Simulation summary

Formula; Symmetry; Case; Method; VBM depth below vacuum [eV]
orthorhombic BaCoOS(130) slab; Cmcm, no. 63; outermost layer Co, subsurface Ba, from the bulk band edges; hybrid DFT (HSE06); 4.61